[r²SCAN] Y3(BO3)S3 (P-1): ΔE_hull = 15 meV per atom, cohesion energy = 6.47 eV/atom, calculated density = 4.27 g/cc